Computed values

Calculations on Te_C in zinc-blende SiC (q = +1, 1 unpaired spin) with PBEsol (partly with r2SCAN force constants) + T-matrix (remark: not checked against measurements; the defect's scattering is probably a little low; a weak resonance can come from the cell's size; leaves out scattering by the defect's spin or reorientation) yield a ν_res for phonon scattering of 3.7 THz. With PBEsol (partly with r2SCAN force constants) + T-matrix, we obtain for Sb on C's site in C (Fd-3m) (neutral, 1 unpaired electron) (remark: not checked against measurements; leaves out scattering by the defect's spin or reorientation; rough, as its electronic state depends on the k-points; the force constants are rough; sensitive to a small gap between the defect's levels) a ν_res for phonon scattering of 5.8 THz. Calculations on Ca on Si's site in diamond cubic Si (Fd-3m) (charge +1, 1 unpaired electron, Ca relaxed off the site) with r2SCAN + T-matrix (remark: not checked against measurements; leaves out scattering by the defect's spin or reorientation; rough, as its spin state depends on the k-points; rough, as an atom is too loosely held to be harmonic; its structure depends on the supercell's size) yield a ν_res for phonon scattering of 1.3 THz. Calculations on Zr_Al in wurtzite AlN (in the q = +1 charge state) with r2SCAN + T-matrix (remark: not checked against measurements; the defect's scattering is probably a little low; a weak resonance can come from the cell's size) yield a ν_res for phonon scattering of 4.1 THz. With HSE06 (partly with r2SCAN force constants) + T-matrix, we obtain for P_N in β-Si3N4 (neutral defect, P relaxed away from the ideal 6h N position) (remark: not checked against measurements; this method makes the pure crystal's conductivity far too high) a ν_res for phonon scattering of 4.8 THz.